Computed values

Task: estimate the r2SCAN + Landauer transport result for H occupying an interstitial site at the CsCl-type NiAl Σ5 (210)/[001] symmetric tilt grain boundary (5.45 at/nm² of solute) (remark: this method missed its lab check on pure metals' clean boundaries; may not be converged).
Answer: segregation-induced change in GB specific resistance 0.126 fΩ m², RA 0.943 fΩ m², average reflection probability R 49.0 % and G/A (Landauer) 0.5193 ×10¹⁵ S/m²

Q: What does LAK + Landauer transport give for Al substituting for Sc at the Σ5 (310)[001] symmetric tilt grain boundary in L12 Al3Sc (1.89 at/nm² of solute) (remark: the same calculation in r2SCAN missed its lab check on pure metals' clean boundaries; may not be converged)?
A: The segregation-induced change in GB specific resistance is -0.090 fΩ m², the RA is 1.72 fΩ m², the average reflection probability R is 49.8 % and the G/A (Landauer) is 0.2894 ×10¹⁵ S/m².